Computed values

ZrGaSe (100) in P4/nmm, film thickness 3.7 Å
functional: HISS
remark: doubtful: it includes the strain energy of another functional's geometry
γ_surf: 0.85 J/m^2

YPd2Sn (10-10) in P6_3/mmc, film thickness 11.8 Å
functional: PET-MAD-S 1.6 (machine-learned potential)
γ_surf: 1.62 J/m^2

Au9Sn (010) in C2/m, film thickness 8.3 Å
functional: DFT-PBEsol
γ_surf: 1.05 J/m^2

Pd5S2 (001) in C2/c, film thickness 8.0 Å
functional: DFT-HSE06
remark: doubtful: it includes the strain energy of another functional's geometry
γ_surf: 0.70 J/m^2